Computed values

Task: estimate the r²SCAN result for Zr4Ni in P-1.
Answer: Bader partial charge averaged over Zr sites 0.42 e and Bader partial charge averaged over Ni sites -1.70 e

Q: What does r²SCAN give for La<sub>2</sub>ScPd<sub>2</sub> in #127?
A: The Bader partial charge averaged over La sites is 1.22 e, the Bader partial charge averaged over Sc sites is 0.81 e and the Bader partial charge averaged over Pd sites is -1.63 e.

Task: estimate the r²SCAN result for Sc<sub>4</sub>Ir<sub>2</sub>CuZn in #166.
Answer: Bader partial charge averaged over Sc sites 1.57 e, Bader partial charge averaged over Ir sites -2.37 e, Bader partial charge averaged over Cu sites -0.87 e and Bader partial charge averaged over Zn sites -0.68 e

Task: estimate the r²SCAN result for RbAl<sub>2</sub>F<sub>7</sub> in #10.
Answer: Bader partial charge averaged over Rb sites 0.93 e, Bader partial charge averaged over Al sites 2.65 e and Bader partial charge averaged over F sites -0.89 e

Q: What does r²SCAN give for Ag<sub>2</sub>Zn<sub>2</sub>Al<sub>3</sub> in #12?
A: The Bader partial charge averaged over Ag sites is -0.52 e, the Bader partial charge averaged over Zn sites is -0.21 e and the Bader partial charge averaged over Al sites is 0.49 e.

Task: estimate the r²SCAN result for Ce<sub>3</sub>CuSiS<sub>7</sub> in #173.
Answer: Bader partial charge averaged over Ce sites 1.91 e, Bader partial charge averaged over Cu sites 0.40 e, Bader partial charge averaged over Si sites 2.71 e and Bader partial charge averaged over S sites -1.26 e

Q: What does r²SCAN+rVV10 give for KAgTeBr<sub>6</sub> in #149?
A: The Bader partial charge averaged over K sites is 0.85 e, the Bader partial charge averaged over Ag sites is 0.54 e, the Bader partial charge averaged over Te sites is 1.45 e and the Bader partial charge averaged over Br sites is -0.48 e.

Q: What does r²SCAN give for K<sub>3</sub>LaBi<sub>2</sub>O<sub>6</sub> in #164?
A: The Bader partial charge averaged over K sites is 0.84 e, the Bader partial charge averaged over La sites is 2.17 e, the Bader partial charge averaged over Bi sites is 1.57 e and the Bader partial charge averaged over O sites is -1.30 e.

Q: What does r²SCAN give for Nb<sub>2</sub>V<sub>3</sub>Ga in #166?
A: The Bader partial charge averaged over Nb sites is 0.43 e, the Bader partial charge averaged over V sites is 0.06 e and the Bader partial charge averaged over Ga sites is -1.04 e.

Task: estimate the r²SCAN+rVV10 result for Sr2ZnBi5 in I4mm.
Answer: Bader partial charge averaged over Sr sites 1.35 e, Bader partial charge averaged over Zn sites -0.08 e and Bader partial charge averaged over Bi sites -0.53 e

Task: estimate the r²SCAN result for K2MoAs2O9 in P21/c.
Answer: Bader partial charge averaged over K sites 0.90 e, Bader partial charge averaged over Mo sites 2.83 e, Bader partial charge averaged over As sites 2.80 e and Bader partial charge averaged over O sites -1.14 e

Task: estimate the r²SCAN result for CuAg2Au in P4mm.
Answer: Bader partial charge averaged over Cu sites 0.25 e, Bader partial charge averaged over Ag sites 0.03 e and Bader partial charge averaged over Au sites -0.30 e

Q: What does r²SCAN+U give for LiUF<sub>4</sub> in #15?
A: The Bader partial charge averaged over Li sites is 0.92 e, the Bader partial charge averaged over U sites is 2.40 e and the Bader partial charge averaged over F sites is -0.83 e.

Q: What does r²SCAN give for La3NiIn11 in P4/mmm?
A: The Bader partial charge averaged over La sites is 1.22 e, the Bader partial charge averaged over Ni sites is -0.50 e and the Bader partial charge averaged over In sites is -0.29 e.

Task: estimate the r²SCAN+rVV10 result for CdBeTe2 in P-4m2.
Answer: Bader partial charge averaged over Cd sites 0.57 e, Bader partial charge averaged over Be sites 1.55 e and Bader partial charge averaged over Te sites -1.06 e

Task: estimate the r²SCAN+rVV10 result for CsEuHgTe<sub>3</sub> in #63.
Answer: Bader partial charge averaged over Cs sites 0.78 e, Bader partial charge averaged over Eu sites 1.54 e, Bader partial charge averaged over Hg sites 0.02 e and Bader partial charge averaged over Te sites -0.78 e